Simulation summary

crystal; symmetry; case; functional; remark; result
hexagonal lanthanum oxide; P-3m1; Y–O defect pair (Y(La)–O(i)), charge 0, on the O site with 6 La at 2.73 Å, atom: Y with 7 O at 2.21 to 3.06 Å, part of the defect; PBEsol ΔSCF on r2SCAN geometries; such values missed their lab check, which had only other elements; Y 3d core-level shift with respect to Y_La in the 0 charge state -0.13 eV
alpha-alumina; R-3c; Si–Y defect pair (Si(Al)–Y(Al)), charge +1, atom: Y with 9 O at 2.05 to 2.99 Å, part of the defect; HSE06 ΔSCF on r2SCAN geometries; such values missed their lab check, which had only other elements; Y 3d core-level shift with respect to Y_Al in the 0 charge state 0.52 eV
fluorite calcium fluoride; -; Na–Y defect pair (Na(Ca)–Y(Ca)), charge 0, atom: Y with 8 F at 2.22 to 2.30 Å, part of the defect; r2SCAN ΔSCF; such values missed their lab check, which had only other elements; "Y 3d core-level shift with respect to Y_Ca in the +1 charge state -0.58 eV; initial-state Y 3d binding-energy shift with respect to the Y_Ca defect with charge +1 -0.58 eV; final-state contribution to the Y 3d core-level shift relative to Y on the Ca site in charge state +1 0.00 eV"
monoclinic zirconia; -; Hf–Y defect pair (Hf(Zr)–Y(Zr)), charge -1, atom: Y with 7 O at 2.17 to 2.35 Å, part of the defect; PBEsol ΔSCF on r2SCAN geometries; such values missed their lab check, which had only other elements; Y 3d core-level shift with respect to Y_Zr in the -1 charge state 0.02 eV